DFT results

| compound | symmetry | method | formation energy [eV per atom] |
|---|---|---|---|
| V2Fe3Zn2 | Cmmm, No. 65 | r2SCAN | 0.0 |
| K3PuCl6 | R-3 | r2SCAN+U | -2.3 |
| BaCaCdBi2 | Cmc21 | r2SCAN+rVV10 | -0.9 |
| MnCoGa2 | I4/mmm, No. 139 | r2SCAN | -0.2 |
| CaSc2Te4 | Cmcm, No. 63 | r2SCAN+rVV10 | -1.5 |
| Li2IrO4 | C2/m, No. 12 | r2SCAN | -1.4 |
| CuTiSnS4 | Imma, No. 74 | r2SCAN | -0.9 |
| RbGaSbH | P3m1, No. 156 | r2SCAN+rVV10 | -0.4 |
| Sr4Fe3WO12 | P4/mmm | r2SCAN+U | -2.5 |
| C6H5BKN3 | P-1, No. 2 | r2SCAN+rVV10 | -0.1 |
| YScAgAu | P4mm | r2SCAN | -0.6 |
| TlMnScBr6 | P-31c, No. 163 | r2SCAN+U+rVV10 | -1.5 |
| Hf6MnGa2 | P-62m, No. 189 | r2SCAN | -0.3 |
| BaCu2TiS4 | I222, No. 23 | r2SCAN | -1.3 |
| MgZn2Fe3O8 | R-3m, No. 166 | r2SCAN+U | -1.8 |
| GdDyH2I4 | P-6m2, No. 187 | r2SCAN+rVV10 | -1.4 |
| Zr2CuSi4 | Cmcm, No. 63 | r2SCAN | -0.6 |
| Ba4SbPCl2 | P2/m, No. 10 | r2SCAN+rVV10 | -1.9 |
| Ag2Cu2O3 | I41/amd, No. 141 | r2SCAN | -0.5 |
| InTaO4 | I41md, No. 109 | r2SCAN | -2.6 |
| La6AuTe2 | P-62m, No. 189 | r2SCAN+rVV10 | -1.0 |
| CaCoNp2N4 | Cmcm | r2SCAN | -1.2 |
| Mg3PtIn3 | P63/mmc, No. 194 | r2SCAN | -0.3 |
| Ba12Pd5Pt | C2/m | r2SCAN+rVV10 | -0.5 |